* C6H12 [P21/c, No. 14], at 1 GPa: vdW-DF-cx (remark: doubtful: the result may have an error that comes from the set-up or the analysis) electron effective mass 1.46 electron masses
* Ba2HfSe4 [P21/m, No. 11], [100], [010] shear strain component = +3.38%: HSE06 electron effective mass 0.61 electron masses
* CaPb2S3 [I4/mmm, No. 139]: r2SCAN electron effective mass 0.24 electron masses
* layered perovskite strontium pyroniobate [Cmc21, No. 36], uniaxially strained by -2.4% along [001]: PBEsol electron effective mass 0.84 electron masses
* Cu3NbSe3Te [R3m]: LDA electron effective mass 1.00 electron masses
* C4H12Br4FeP [F-43m, No. 216]: HISS (remark: doubtful) electron effective mass 2.15 electron masses
* C6H4BCl3N2Se [C2/m], at 6 GPa: TASK electron effective mass 2.27 electron masses
* Ba2La2ZnW2O12 [R-3]: OFR2 electron effective mass 2.21 electron masses
* InSbSSe2 [P3m1]: OFR2 electron effective mass 0.17 electron masses
* CO2 (carbon dioxide) [P42/mnm, No. 136]: LDA electron effective mass 1.16 electron masses
* tetragonal strontium zirconium trioxide [I4/mcm, No. 140], at 12 GPa: HSE06 electron effective mass 0.66 electron masses
* GaBNP [C2/m, No. 12]: MGGAC electron effective mass 0.45 electron masses
* C10H14O4Pt [P-1, No. 2], (001)-plane biaxial strain: -0.5%: r2SCAN+rVV10 electron effective mass 2.45 electron masses
* PoSe2 [C2/m, No. 12]: mTASK electron effective mass 0.18 electron masses
* Al7P6Sb [Cm, No. 8], at 2 GPa: PBEsol (remark: doubtful) electron effective mass 0.31 electron masses
* CdZnPbSe4 [I-4, No. 82], lattice fixed to that of CdZnSnSe4: HSE06 electron effective mass 0.13 electron masses
* Cu2SO4 (dicopper sulfate) [P2/c, No. 13]: LDA+U electron effective mass 0.63 electron masses
* Au2HgSiS2Se2 [Fmm2]: HSE06 electron effective mass 0.09 electron masses
* KNbO3 [Pm-3m], at 4 GPa: MVS electron effective mass 0.41 electron masses
* K5AgO2Se [P4/mmm], -2% uniaxial strain along [001]: HSE06 (remark: doubtful) electron effective mass 0.60 electron masses
* TiPt2S6 [R-3, No. 148], at 1.5 GPa: HSE06+D3 electron effective mass 1.11 electron masses
* SrGaSiH [P3m1, No. 156], (10-10)-plane biaxial strain: +1.2%: r2SCAN electron effective mass 0.27 electron masses
* Sr2ZrPdO6 [Fm-3m]: TASK (remark: doubtful) electron effective mass 0.37 electron masses
* C10H8I2N2Ni [C2/c, No. 15]: rVV10 (remark: doubtful) electron effective mass 3.17 electron masses